When a v_Hf⁰ center (next to 4 Hf and 12 Mn) in Hf3Mn8Al (No. 156) (36-atom cell, from the pure elements) is calculated with DFT-r2SCAN (remark: doubtful: the cells may be in different spin or electronic states, so their differences needn't come from the stated change), the formation energy is 1.94 eV.
When an Al_Sb⁰ center in Ga2Al2P3Sb (No. 156) (32-atom cell, from the pure elements) is calculated with r2SCAN+D4 (remark: doubtful), the formation energy is 0.98 eV.